First-principles data

At the r²SCAN+rVV10 level, the reaction Hf(OCH3)3* + F* + CH3OH(g) → Hf(OCH3)4* + HF(g) at a top Hf atom (originally bonded to already come out onto the surface, 6.3 Å from its site, and has 6 F) on m-HfO2(-111) fluorinated to 18.3 F per nm² (with surface reconstruction, 1.31 nm² surface cell) (remark: not checked against measurements; includes a rearrangement of the surface; the surface has many rebuilt forms, and lower ones may exist; the surface is metastable, as it has a lower form) shows a reaction energy of the ligand's uptake of 0.22 eV.
At the ωB97M-V//ωB97X-D3(BJ) level, the gas-phase reaction RuO4 + Si(NH2)3 → RuO3 + Si(O)(NH2)3 (second reactant: a molecular model of a K centre, which is a threefold Si with an unpaired electron; surface modeled: silicon nitride) (remark: not checked against measurements; the pair has a much lower bound form, so the molecule may stay on the site instead) shows a reaction enthalpy at 298 K of -193.8 kJ/mol, a Gibbs energy of reaction at 100 °C and 1 bar of -201.7 kJ/mol, a Gibbs energy of reaction at 200 °C and 1 bar of -203.9 kJ/mol, a Gibbs energy of reaction at 300 °C and 1 bar of -206.2 kJ/mol and a Gibbs energy of reaction at 400 °C and 1 bar of -208.6 kJ/mol.
At the r²SCAN+rVV10//rev-vdW-DF2 level, the reaction Ta(NH3)Cl4* → Ta(HCl)(NH2)Cl3* on N-terminated ε-TaN(10-11) (remark: this method puts whole depositions too far uphill) shows a reaction energy (each species adsorbed separately) of 1.01 eV.
At the ωB97X-D3(BJ) level, the gas-phase adduct of GaF3 with Si2H6 preceding the silylation step that forms Ga(SiH3)F2 and SiH3F (S = 0) shows a Ga-F distance (bond that the reaction breaks) of 1.75 Å, a Ga-F Mayer bond order (bond that the reaction breaks) of 0.96, a Si-Si distance (bond that the reaction breaks) of 2.33 Å, a Si-Si Mayer bond order (bond that the reaction breaks) of 0.93, a Ga-Si distance (bond that the reaction forms) of 2.95 Å and a Ga-Si Mayer bond order (bond that the reaction forms) of 0.14.
According to RPBE at r²SCAN's lattice, C on Si's site next to F on O's site in α-quartz SiO2 (space group P3221) (charge 0, C1 symmetry, local vibrational mode: the 2nd highest of 4, mainly a stretch of Si-F, in a phonon gap) (remark: its lab check passed, but had no case like this) has a harmonic wavenumber of 912 cm-1.
According to optB88-vdW//rev-vdW-DF2, W(CH3C(CH2)(CH3)N)((CH3)3CN) adsorbed on W(110) (remark: the same calculation in rev-vdW-DF2 missed its lab check; a ligand is bound by another atom than usual) has a formation energy (against W(s), CH4(g), NH3(g) and H2(g)) of 3.06 eV.
According to DD-PBE0, oxygen vacancy occupied by one hydrogen atom in low-density amorphous InGaZnO4 (ρ = 5.24 g/cm³) (per-site values, averaged) (remark: a learned potential made the glass; not checked against measurements; leaves out levels buried in the valence band, so may be too shallow; some of its traps are shallow in r2SCAN, and may ionise in a larger cell) has a filled Kohn-Sham defect level relative to the conduction band minimum (charge -1) of -2.07 eV.
At the ωB97M-V//ωB97X-D3(BJ) level, the reaction MnH(CO)4⁺(g) → Mn(CO)4⁺(g) + H(g) (remark: not checked against measurements; far from the other functionals; a ground state's spin is unsure) shows a dissociation energy at 0 K of 1.69 eV.